DFT results

tetragonal ordered Cd$_{0.8}$Hg$_{0.2}$Se$_{0.2}$Te$_{0.8}$ [I4mm] (at the lattice parameters of Pb$_{4}$HgSeTe$_{4}$) was studied in DFT (LDA), where its calculated band gap equals 0.0 eV.